Simulation summary

We ran TASK on HfPt2Si2 (100) (space group I4/mmm) (5.9 Å film) and found that its computed band gap is 0.00 eV.
When the (001) surface of Ni2SeTe2 (space group P-1) (19.9 Å film) is calculated with r²SCAN, the computed band gap is 0.00 eV.
When the (110) surface of Ta2MoPd (space group P4/mmm) (9.1 Å film) is calculated with HSE, the computed band gap is 0.00 eV.
We ran HSE12s on NbMo2Pt2Si6 (space group Cm) and found that its computed band gap is 0.00 eV.
When AtBr2Cl (space group Cmc21) is calculated with HSE06+D3(BJ), the computed band gap is 2.11 eV.
When Ba5MgSr4 (101) (space group P4/mmm) (12.9 Å film) is calculated with r2SCAN+SOC, the computed band gap is 0.00 eV.
We ran HSE on triclinic ruthenium tetraphosphide and found that its computed band gap is 1.97 eV. Experimentally, RuP4 (P-1) has a band gap of 0.64 eV (h, triclinic, powder, 400 to 550 K, thermal gap, twice the resistivity activation energy, resistivity vs temperature).
We ran r²SCAN on In5Lu3 (space group Cmmm) and found that its computed band gap is 0.00 eV.
We ran rVV10 on Nb2S7Se3Sn3 (space group Cm) and found that its computed band gap is 0.17 eV.
We ran r²SCAN on Cu2Rb2S4Zr (010) (space group C2/m) (5.7 Å film) and found that its computed band gap is 0.88 eV.
We ran r²SCAN on Al3Co2Cu3Ir (space group Fmm2) and found that its computed band gap is 0.00 eV.
When Ca2O8Zr3 (100) (space group C2/m) (15.7 Å film) is calculated with HSE, the computed band gap is 4.61 eV.